## hexagonal CoRh (P-6m2, #187)
PET-OMat-S (machine-learned potential) results
volume: 12.7 Å³ per atom

## Na3BN2 (P21/c), Hg substituting for B, 1 in 4
MS2 results
M_tot per cell: 1.001 Bohr magnetons
maximum spin magnetic moment on a single atom: 0.369 Bohr magnetons